DFT results

Calculations on the reaction MoO2Cl2 → MoO2Cl(H)* + Cl* (addition of the surface's O-H to its oxo ligand, with what it took from the surface in brackets, in which further bonds part too) on aminated monoclinic HfO2(001), with 3.8 bridging NH2 and 3.8 bridging OH per nm² (1.06 nm² cell, gas at 10 Pa) with transition-state theory on ωB97M-V//r²SCAN+rVV10 (remark: r2SCAN+rVV10 missed its lab check on sticking probabilities; a lower path may exist; the saddle may be that of another motion; the slab has a lower form; with estimated vibrations) yield a log10 of the rate constant of the reaction from the adsorbed state in s⁻¹ (250 °C) of 0.3.

With transition-state theory on rev-vdW-DF2//r²SCAN+rVV10, we obtain for the reaction [C6H5N]H* + InCp → [C6H5N]In* + CpH (InCp = (cyclopentadienyl)indium) at a full inhibitor layer of aniline (bound by aniline + OH* → C6H6N* + H2O; 4.5 per nm²), less one molecule per cell, on amorphous Al2O3 with 7.2 OH per nm² (1.11 nm² cell, gas at 10 Pa) (remark: not checked against measurements; one patch of a glass that a learned potential made; the slab has a lower form; with estimated vibrations) a log10 of the rate constant of the reaction from the adsorbed state in s⁻¹ (250 °C) of 0.0.

With transition-state theory on rev-vdW-DF2//r²SCAN+rVV10, we obtain for the reaction Hf(NMe2)4 → Hf(NMe2)3* + NMe2* (Hf(NMe2)4 = tetrakis(dimethylamido)hafnium) at a full inhibitor layer of aniline (bound by aniline + OH* → C6H6N* + H2O; 4.9 per nm²), less one molecule per cell, on hydroxyl-covered wurtzite ZnO(0001) (bridging OH coverage 5.6 nm⁻²) (1.44 nm² cell, gas at 10 Pa) (remark: not checked against measurements; from a constrained structure, not a true saddle; the polar slab has an unscreened field; with estimated vibrations) a log10 of the rate constant of the reaction from the adsorbed state in s⁻¹ (250 °C) of -32.8.

Calculations on the reaction [C6H5N]H* + SiH2(NEt2)2 → [C6H5N]SiH2(NEt2)* + HNEt2 (SiH2(NEt2)2 = bis(diethylamino)silane) at a full inhibitor layer of aniline (bound by aniline → C6H6N* + ½ H2; 2.7 per nm²) on clean W(110) (1.48 nm² cell, gas at 10 Pa) with transition-state theory on optB88-vdW//r²SCAN+rVV10 (remark: not checked against measurements; an unconfirmed saddle; with estimated vibrations) yield a log10 of the rate constant of the reaction from the adsorbed state in s⁻¹ (250 °C) of -5.0.

With transition-state theory on rev-vdW-DF2//r²SCAN+rVV10, we obtain for the reaction [C6H15O3Si]* + HfCp2Me2 → Me* + [C6H15O3Si]Hf(C5H5)2Me* (HfCp2Me2 = bis(cyclopentadienyl)dimethylhafnium) at a full inhibitor layer of trimethoxy(propyl)silane (bound by Si(nPr)(OMe)3 → SiC6H15O3* + ½ H2; 1.9 per nm²) on clean Ru(0001) (1.57 nm² cell, gas at 10 Pa) (remark: not checked against measurements; an unconfirmed saddle; with estimated vibrations) a log10 of the rate constant of the reaction from the adsorbed state in s⁻¹ (250 °C) of -0.8.

Calculations on the reaction Mo(CO)6 → Mo(CO)5* + CO* at a full inhibitor layer of butanoic acid (bound by nPrCOOH → C4H7O2* + ½ H2; 5.6 per nm²), less one molecule per cell, on bare (100) face of TiN (1.78 nm² cell, gas at 10 Pa) with transition-state theory on r²SCAN+rVV10 (remark: not checked against measurements; from a constrained structure, not a true saddle; with estimated vibrations) yield a log10 of the rate constant of the reaction from the adsorbed state in s⁻¹ (250 °C) of -1.5.

Calculations on the reaction O-[C3H9Si]* + Si(OH)(OtBu)3 → O-Si(OtBu)3* + [C3H9Si]OH (Si(OH)(OtBu)3 = tris(tert-butoxy)(hydroxy)silane) at a full inhibitor layer of (dimethylamino)trimethylsilane (bound by SiMe3(NMe2) + H* → SiC3H9* + C2H7N; 2.8 per nm²), less one molecule per cell, on amorphous SiO2 with 4.1 OH per nm² (1.45 nm² cell, gas at 10 Pa) with transition-state theory on HSE06-D3(BJ)//r²SCAN+rVV10 (remark: not checked against measurements; a higher saddle may lie on the way; one patch of a glass that a learned potential made; the slab has a lower form; with estimated vibrations) yield a log10 of the rate constant of the reaction from the adsorbed state in s⁻¹ (250 °C) of -21.9.

With transition-state theory on optB88-vdW//r²SCAN+rVV10, we obtain for the reaction Ir(MeCp)(chd) → Ir(MeCp)* + chd* (Ir(MeCp)(chd) = (1,3-cyclohexadiene)(methylcyclopentadienyl)iridium) on clean Cu(111) (0.88 nm² cell, gas at 10 Pa) (remark: r2SCAN+rVV10 missed its lab check on sticking probabilities; with estimated vibrations) a log10 of the rate constant of the reaction from the adsorbed state in s⁻¹ (250 °C) of 4.7.

Calculations on the reaction O-H* + Hf(MeCp)2Me(OMe) → O-Hf(MeCp)2(OMe)* + CH4 (Hf(MeCp)2Me(OMe) = methoxo(methyl)bis(methylcyclopentadienyl)hafnium) on amorphous InGaZnO4 with 6.9 OH per nm² (1.16 nm² cell, gas at 10 Pa) with transition-state theory on ωB97M-V//r²SCAN+rVV10 (remark: r2SCAN+rVV10 missed its lab check on sticking probabilities; one patch of a glass that a learned potential made; the slab has a lower form) yield a log10 of the rate constant of the reaction from the adsorbed state in s⁻¹ (250 °C) of 7.0.

Calculations on the reaction BuSH → SBu* + H* (by S-H scission, with the H going to the surface's N; BuSH = butanethiol) on distorted cubic TaN(100), bare (1.54 nm² cell, gas at 10 Pa) with transition-state theory on optB88-vdW//r²SCAN+rVV10 (remark: r2SCAN+rVV10 missed its lab check on sticking probabilities; a structure isn't fully relaxed; its electronic state is in doubt; the ideal slab's distortion is peculiar to this cell; with estimated vibrations) yield a log10 of the rate constant of the reaction from the adsorbed state in s⁻¹ (250 °C) of 9.3.

With transition-state theory on optB88-vdW//r²SCAN+rVV10, we obtain for the reaction Ru(tmm)(CO)3 → Ru(tmm)(CO)2* + CO (Ru(tmm)(CO)3 = tricarbonyl(trimethylenemethane)ruthenium) at a full inhibitor layer of acetic acid (bound by AcOH + OH* → C2H3O2* + H2O; 4.1 per nm²) on amorphous MoO3 with 4.1 OH/nm² (model of the native oxide on Mo) (1.46 nm² cell, gas at 10 Pa) (remark: not checked against measurements; a structure isn't fully relaxed; from a constrained structure, not a true saddle; one patch of a glass that a learned potential made; the reference layer relaxed to a lower form; with estimated vibrations) a log10 of the rate constant of the reaction from the adsorbed state in s⁻¹ (250 °C) of -2.1 and a log10 of the reverse rate constant in s⁻¹ (250 °C) of 5.8.

With transition-state theory on optB88-vdW//r²SCAN+rVV10, we obtain for the reaction Ru(EtCp)2 → C14H17Ru* + H* (by C-H scission; Ru(EtCp)2 = bis(ethylcyclopentadienyl)ruthenium) at a full inhibitor layer of bis(dimethylamino)dimethylsilane (bound by SiMe2(NMe2)2 + H* → SiC4H12N* + C2H7N; 1.9 per nm²) on disordered RuO2 layer on Ru(0001), with 3.8 OH per nm² (a model of ruthenium's native oxide) (1.57 nm² cell, gas at 10 Pa) (remark: not checked against measurements; an unconfirmed saddle; its electronic state is in doubt; one patch of a glass that a learned potential made; with estimated vibrations) a log10 of the rate constant of the reaction from the adsorbed state in s⁻¹ (250 °C) of -16.5.

Calculations on the reaction Si-H* + MoCl5 → Si-MoCl4* + HCl on β-Si3N4(0001) surface terminated with 6.0 Si-H and 6.0 NH groups per nm² (1.50 nm² cell, gas at 10 Pa) with transition-state theory on optB88-vdW//r²SCAN+rVV10 (remark: r2SCAN+rVV10 missed its lab check on sticking probabilities; an approximate top, which may be no true saddle; includes a rearrangement of the surface; the adsorbed molecule has a nearly broken bond) yield a log10 of the rate constant of the reaction from the adsorbed state in s⁻¹ (250 °C) of 4.7.

Calculations on the reaction MoO2(acac)* + H2 → (MoO2(acac)·H2)* (with its H-H bond parted) on hydroxylated monoclinic ZrO2(-111), with 4.5 bridging OH per nm², carrying the product of O-H* + MoO2(acac)2 → O-MoO2(acac)* + Hacac (1.33 nm² cell, gas at 10 Pa) with transition-state theory on rev-vdW-DF2//r²SCAN+rVV10 (remark: not checked against measurements; a lower path may exist; with estimated vibrations) yield a log10 of the rate constant of the reaction from the adsorbed state in s⁻¹ (250 °C) of -6.1.

With transition-state theory on rev-vdW-DF2//r²SCAN+rVV10, we obtain for the reaction Ru(tmm)(CO)3 → C7H5O3Ru* + H* (by C-H scission; Ru(tmm)(CO)3 = tricarbonyl(trimethylenemethane)ruthenium) at a full inhibitor layer of butylphosphonic acid (bound by BuPO3H2 → PC4H10O3* + ½ H2; 5.4 per nm²) on clean Co(0001) (1.47 nm² cell, gas at 10 Pa) (remark: not checked against measurements; from a constrained structure, not a true saddle; the inhibitors move aside, over an unknown barrier; with estimated vibrations) a log10 of the rate constant of the reaction from the adsorbed state in s⁻¹ (250 °C) of -63.8.

Calculations on the reaction HfCl4 → HfCl3* + Cl* at a full inhibitor layer of 3-hexyne (bound by hexyne + H* → C6H11*; 2.8 per nm²) on wurtzite-type CoO(0001) surface with a bridging OH coverage of 5.7 nm⁻² (model of the native oxide of Co) (1.40 nm² cell, gas at 10 Pa) with transition-state theory on HSE06-D3(BJ)//r²SCAN+rVV10 (remark: not checked against measurements; from a constrained structure, not a true saddle; the top may be a constrained point on the way into the layer; the top of the way in, as none of the reaction's own was located; with estimated vibrations) yield a log10 of the rate constant of the reaction from the adsorbed state in s⁻¹ (250 °C) of 5.5.